SrCaAgAu (Amm2)
functional: DFT-r2SCAN
width of the hyperbolic region: 0.00 eV
mean imaginary part of the interband dielectric function from 800 to 2500 nm: 26